Within DFT (r2SCAN), the O_N-P_Si complex in β-Si3N4 (P6_3/m, no. 176) (charge-state-specific ground-state geometry) (remark: the pair may not be bound; not checked against measurements) is found to have a lowest of the three principal elastic dipole components, charge +2, Fermi level pinned to the VBM (positive = lattice dilation) of -6.5 eV, an intermediate principal value of the force dipole tensor (elastic dipole, positive for dilation of the crystal) in the +2 charge state, E_F at the valence band top of -4.6 eV and a largest eigenvalue of the defect force-dipole tensor at charge +2, with the Fermi level at the valence band edge (positive when the defect expands the lattice) of -2.9 eV.

The band of the antisymmetric N-C stretch of CH3 bonded to N (mixed with the rock of CH3 bonded to N; bend of OH bonded to Si; the lower in wavenumber of 2 such; one mode per cell) at the reacting site before the step O-Hf(C5H5)(NMe2)2* → O-HfH(C5H5)(NMe2)* + MeN=CH2 (earlier: HfCp(NMe2)3 binds at O-H and loses NMe2 as HNMe2) on hydroxylated α-cristobalite SiO2(101) (single silanols, 4.9 OH/nm²) (slab model with a cell area of 1.6 nm²) was studied in DFT (PBEsol) (remark: such values missed their lab check in r2SCAN+rVV10), where its harmonic vibrational wavenumber ν̃ equals 1130 1/cm.

Within r2SCAN+rVV10 with HSE06 band edges, P_Al in AlSb is found to have a ZPL of the conduction-band-to-defect transition (initial charge state +1) of 0.98 eV, an E_rel (e⁻ capture at q = +1) of 0.13 eV, a mean phonon energy ħω for electron capture at q = +1 of 30 meV, a lower bound on the electron–phonon coupling strength (Huang–Rhys S) for electron capture at defect charge +1 of 4.5, a classical barrier for nonradiative electron capture in the +1 charge state of 1.35 eV and an emission bandwidth at 300 K for electron capture by a center of charge +1 of 0.21 eV.

Within RPBE, Si substituting for Co at the coincidence interface of B20 CoSi(001) with TiN(001) (one antisite atom per 0.77 nm², matched at 4:9 surface cells, rotated by 0°, TiN strained by -2.4% and -2.4%) (remark: the same calculation in r2SCAN missed its lab check; an idealized interface, with no sites tried inside the TiN; the interface was relaxed in a higher electronic state; the host has moments that may be an artifact) is found to have a Rice–Wang strengthening energy per antisite atom on the CoSi fracture surface (positive if strengthening, negative if embrittling) of -0.44 eV.

CH3NH* → CH3* + NH* on Al-terminated Al3Ti(110) was studied in rev-vdW-DF2 (remark: this method missed its lab check), where its activation barrier relative to the adsorbed reactant equals 1.75 eV.

An In atom (with a share of the trapped electrons; neighbours O at 2.09, 2.11, 2.11 and 2.13 Å; nearest metal In at 2.83 Å; 2.08 Å from the defect) at an O vacancy holding one H (charge -1; as H on metal; the missing O was bonded to 2 In and 1 Ga; nearest metals In at 1.8 Å, In at 2.1 Å, Ga at 2.1 Å, In at 3.7 Å and Ga at 3.7 Å) in amorphous In-Ga oxide (In:Ga = 1:1) was studied in DFT (r2SCAN) (remark: a learned potential made the glass; metals trap two of the electrons, and in HSE06 such forms are almost never as stable as charge +1), where its excess s-electron population in the atomic sphere over that of the same atom in the absence of the defect equals 0.05.

F⁻-induced Si-O bond rupture with NH4⁺ present in the SiF3-OSi(OH)3 cluster model of SiO2 in aqueous media (extra explicit H2O: 3, etchant: 1 mol/L, preassociated, mechanism: associative) was studied in ωB97M-V/C-PCM//B3LYP-D4 (remark: this method missed its lab check), where its Gibbs free energy of the reactant complex relative to the separated reactants at 25 °C equals 8.4 kJ mol⁻¹, its Gibbs free energy change at 25 °C from the separated reactants to transition state 1 (Si-F bond-forming step) equals 11.9 kJ mol⁻¹, its free-energy difference at 25 °C (first intermediate, an adduct, minus separated reactants) equals -36.5 kJ mol⁻¹, its free energy of the second transition state (formation of the Si–O bond) relative to the isolated reactants at 25 °C equals -18.4 kJ mol⁻¹, its ΔG(separated reactants → adduct Int2) at 25 °C equals -32.1 kJ mol⁻¹ and its ΔG(separated reactants → adduct IM3) at 25 °C equals 7.5 kJ mol⁻¹.

Within B2GP-PLYP-D3(BJ)//ωB97X-D3(BJ), gaseous BCl2(acac) (name: (acetylacetonato)dichloroborane) (remark: not checked against measurements) is found to have a first vertical ionization energy of 9.87 eV, an ionization energy (adiabatic) of 9.26 eV, an electron affinity (vertical) of 0.86 eV, an adiabatic electron affinity (EA_a) of 1.29 eV and a vertical detachment energy of the anion of 1.62 eV.

O2 on Ru(10-11) was studied in detailed balance with unit sticking on RPBE//rev-vdW-DF2 (remark: the same calculation in rev-vdW-DF2 missed its lab check on binding energies; some starts fell apart, so it may be short-lived), where its log₁₀ of the desorption rate coefficient in s⁻¹ at 200 °C equals -2.1, its log₁₀ of the desorption rate coefficient in s⁻¹ at 300 °C equals 1.1 and its log₁₀ of the desorption rate coefficient in s⁻¹ at 400 °C equals 3.3.

Within RPBE on rescaled r2SCAN geometries, an isolated [111] nanowire with a diameter of 0.77 nm, made of Ag (Fm-3m, no. 225) (periodic cell containing 19 atoms) (remark: this method missed its lab check on elements' work functions) is found to have a work function of 4.08 eV.

Within HSE06-D3(BJ)//r2SCAN+rVV10, the reaction ZrI2* + F* + SiI4(g) → ZrI3* + SiFI3(g) at a top Zr atom (originally bonded to 6 F) on β-ZrF4(100) (1.54 nm² cell) (remark: not checked against measurements) is found to have a reaction energy of ligand uptake of 0.71 eV.

Within r2SCAN-D4//ωB97X-D3(BJ), the gas-phase dissociative electron attachment e⁻ + n-C3F7 → C3F6 + F⁻ (parent molecule: heptafluoropropyl radical) (remark: not checked against measurements) is found to have a minimum energy thermochemically required for the reaction at 0 K of -0.57 eV.